First-principles data

reaction 5/4 [Al(N(CH3)2)3]2(g) + NiCp(NO)(g) + 1/10 H2(g) → NiAl(s) + 1/2 Al(N(CH3)2)3(g) + AlCp(g) + 3/5 HN(CH3)2(g) + 27/5 CH3NCH2(g) + NH3(g) + H2O(g) / RPBE//rev-vdW-DF2 (remark: this method missed its lab check, putting depositions too far uphill) / electronic contribution to the reaction energy 3.75 eV / ΔrG at 200 °C, pi = 1 bar for every gas -2.61 eV / ΔrG at 300 °C, pi = 1 bar for every gas -3.81 eV / ΔrG at 400 °C, pi = 1 bar for every gas -5.01 eV
amorphous Si36N22C28H54 (SiCN:H, [H] = 39 at.%), reaction Si-CH3 + HF → Si-F + CH4 of one molecule with one Si-CH3 bond, at one 1.86 Å bond picked as typical, with the attacked Si bonded to 3 N and 1 C, and the leaving C to 3 H and 1 Si at angles of 109°, 112° and 113° to the bond / PBE0-D3(BJ) on r2SCAN+rVV10 geometries (remark: the glass is a bond-switching model) / calculated band gap Eg at Γ of the pristine host (no molecule present) 5.49 eV / calculated band gap Eg of the simulation cell (Γ point, pre-reactive complex) 5.58 eV / calculated Eg(Γ) at the transition state 5.44 eV / calculated supercell band gap at Γ in the product state 5.55 eV
HfO2 (polar orthorhombic Pca2₁) doped with Be on 3.12% of the cation sublattice and charge-balanced by vacancies on 1.56% of O sites, stress-free, one quasi-random Hf31BeO63 cell, lowest unconstrained path found for polarization reversal in 32 formula units / r2SCAN+rVV10 (remark: not checked against measurements) / switching barrier Eb 48.5 meV per formula unit
orthorhombic Rh2Si [#62], substitutional O (O_Si) in the off-centre configuration / r2SCAN + defect scattering theory (remark: not checked against measurements) / Δρ0,avg/c in the dilute limit 63.5 μΩ cm per at.% / specific residual resistivity along the a axis (dilute limit) 71.6 μΩ cm per at.% / b-axis residual resistivity per atomic percent in the dilute limit 67.7 μΩ cm per at.% / Δρ0,c per at.% in the dilute limit 51.3 μΩ cm per at.%
cubic boron nitride [#216], Vac_{N}-O_{N} complex, charge 0, atom: N with 4 B at 1.51 to 1.56 Å, 4.7 Å from the defect / PBEsol ΔSCF on r2SCAN geometries (remark: such values missed their lab check) / N 1s binding energy shift with respect to the pristine bulk -0.44 eV
interstitial H in amorphous In-Ga-Zn oxide (In:Ga:Zn = 1:3:2), 168-atom sample no. 5 / HISS (remark: a learned potential made the glass; not checked against measurements) / +1/-1 charge-state transition level measured downward from the CBM (each charge at its preferred site, non-hydride configurations excluded at -1) -0.35 eV / (+1/-1) charge transition level below the conduction band minimum, between the most stable site of each charge state -0.25 eV
the reaction NH3* → NH2* + H* on Ru(0001) precovered with 7.9 O per nm², 1.02 nm² cell / rev-vdW-DF2 / N–H distance in the transition state, breaking bond 1.66 Å / transition-state imaginary-mode wavenumber with immobile slab atoms, sign dropped 932 cm-1 / q_ads(TS), net Bader charge -0.20 e / ZPE correction to the forward barrier -0.28 eV
phosphosilicate glass with one P to eight Si (modelled as Si32P4O74), reaction Si-O + HCl → Si-Cl + H-O of one molecule with one Si-O bond, at one 1.63 Å bond picked for a low product, with the attacked Si bonded to 4 O, and the leaving O to 2 Si at an angle of 137° to the bond / PBE0-D3(BJ) on r2SCAN+rVV10 geometries (remark: barely checked against measurements; the glass is a bond-switching model; probably about 0.2 eV too low, to judge by coupled cluster on molecules; the starting state may be no true minimum) / barrier height from the molecule's lowest-energy configuration adjacent to the bond 2.62 eV
Mg-substituted wurtzite ZnO (41.7% cation-site substitution), stress-free, one quasi-random Zn28Mg20O48 cell, uniform polarization reversal through the layered hexagonal structure / r2SCAN+rVV10 (remark: not checked against measurements) / switching barrier Eb 40.1 meV per formula unit / E_reversed − E_initial (dopants fixed in place) 0.0 meV per formula unit
cubic hafnium mononitride [#225], Zn_{i} defect / PBEsol on r2SCAN geometries (remark: not checked against measurements; it pushes an atom of N off its site) / heat of solution of Zn from bulk zinc 8.44 eV
dissociation of [Ge(H3SiO4)(OH)4]⁻ into [Ge(H2SiO4)(OH)4]²⁻ and H⁺ in water, ligand, in any protonation state: silicate / ωB97M-V/SMD//B3LYP-D4 with 12 explicit outer waters plus a DLPNO-CCSD(T) correction found without them (remark: the same calculation in ωB97M-V/SMD missed its lab check; the method's mean absolute error on like measurements is 1.9 log units) / negative base-10 logarithm of the acid dissociation constant at 25 °C 11.1
clean (100)-oriented TiN surface, surface Ti atom (bonded to 5 N, and to O of the adsorbate; 0.1 Å below the adsorbate-free surface's top heavy atom; one of 4 alike) beside intact adsorbed W(CO)6, coverage 0.86 per nm² / RPBE ΔSCF on r2SCAN+rVV10 geometries (remark: its lab check passed, but had no case like this; its calibration, in a metal, may not carry over) / BE(Ti 2p3/2) relative to the Fermi edge with single-line experimental calibration 454.93 eV
interstitial C inside the layer of free-standing monolayer InSe / rev-vdW-DF2 (remark: the same atoms are lower as another defect; not checked against measurements) / binding energy of the free neutral atom to the sheet (positive if bound) 3.33 eV
hydroxylated m-HfO2(-111) surface (OH coverage: 2.3 nm⁻² terminal, 2.3 nm⁻² bridging), band of the Hf-O stretch of OH bonded to two Hf (mixed with the skeletal bend at Hf bonded to three Cl and three O; one mode per cell) at the reacting site before the step O-HfCl3* + H2O → O-HfCl2(OH)* + HCl (earlier: HfCl4 binds at O-H and loses Cl as HCl), 1.3 nm² cell / DFT-PBEsol / mean length of the bonds involved in the stretch 2.143 Å
gaseous NbCl2⁺, triplet, cation of: niobium dichloride / ωB97X-D3(BJ) / harmonic frequency 1 of 3 (lowest to highest) 84 cm-1 / harmonic frequency 2 of 3 (lowest to highest) 476 cm-1 / harmonic frequency 3 of 3 (lowest to highest) 502 cm-1
gaseous MoBr2(CO)3⁺, doublet, cation of: dibromotricarbonylmolybdenum / B2GP-PLYP-D3(BJ)//ωB97X-D3(BJ) / E_elec(S = 3/2) − E_elec(S = 1/2) 0.51 eV
low-density amorphous InGaZnO4 (4.75 g/cm³), Ga atom (bonded to 4 O at 1.82 to 1.90 Å), defect-free, quenched sample 8 / DFT-r2SCAN (remark: such values missed their lab check; a learned potential made the glass) / gallium-71 quadrupolar coupling C_Q -19.4 MHz / EFG asymmetry parameter η 0.77
reaction Ru(Me-amd)2(CO)* → Ru(Me-amd)2* + CO* on Al-terminated RuAl(100), Me-amd: N,N'-dimethylacetamidinate / r2SCAN+rVV10//rev-vdW-DF2 (remark: this method puts whole depositions too far uphill) / ΔEr (each adsorbed species calculated separately) 1.71 eV
amorphous SiO2 with 4.1 OH per nm², MoF6 adsorbed on a full inhibitor layer of acetic acid (bound by AcOH + OH* → C2H3O2* + H2O; 3.4 per nm²), 1.45 nm² cell, gas at 10 Pa / transition-state theory on HSE06-D3(BJ)//r2SCAN+rVV10 (remark: not checked against measurements; one patch of a glass that a learned potential made; the slab has a lower form; with estimated vibrations) / log10 of the equilibrium site occupancy (fraction of sites) by the intact molecule at 400 °C, neglecting reactions -12.2
the aqueous cleavage of the Si-B bond of Si(OH)3-BH3⁻ (a cluster model of boron-doped silicon) by water, 3 further explicit waters, in pure water, direct path with no adduct / ωB97M-V/SMD//B3LYP-D4 (remark: this method missed its lab check) / Gibbs free energy of the reactant complex relative to the separated reactants at 25 °C 13.7 kJ/mol / Gibbs energy of the first transition state relative to the separated reactants (2 H transfers, 25 °C) 145.5 kJ/mol / Gibbs energy at 25 °C of intermediate 1 (bond not yet cleaved) with respect to the infinitely separated reactants 73.4 kJ/mol / TS2 free energy vs. free reactants (2 H transfers, 25 °C) 73.6 kJ/mol / Gibbs energy of the second intermediate relative to the separated reactants (with the bond whole, 25 °C) 32.9 kJ/mol / Gibbs energy of the third transition state relative to the separated reactants (Si-O forms, Si-B breaks and 3 H transfers, 25 °C) 62.2 kJ/mol
SiHMe3 adsorbed on a free monolayer of MoS2, with one top S in 16 missing, coverage 0.72 per nm², intact / r2SCAN+rVV10 / net QTAIM charge of the adsorbate -0.01 e / E_vac(after adsorption) − E_vac(before adsorption) -0.18 eV
α-aluminium oxide, Sb_{Al} defect, neutral / DFT-r2SCAN / Sb self-force constant along the softest principal axis 17.1 eV/Å² / on-site force constant of Sb along the intermediate principal axis 24.4 eV/Å² / Sb self-force constant along the stiffest principal axis 24.4 eV/Å²
La/Ta co-doped orthorhombic Pbcn Hf0.5Zr0.5O2 with 3.12% La and 3.12% Ta on the cation sites, stress-free, one quasi-random Hf15Zr15LaTaO64 cell / r2SCAN+rVV10 / Ta effective coordination number 5.7 / average bond length lav of Ta 1.988 Å / O effective coordination number 2.8 / average bond length lav of O 2.087 Å
complex of CoH(CO)3 with BH2CH2CHCH2 formed when Co(CH2CHCH2)(CO)3 and BH3 exchange ligands in the gas phase, singlet / ωB97M-V//ωB97X-D3(BJ) (remark: not checked against measurements) / enthalpy relative to the separated reactants at 298 K -64.7 kJ/mol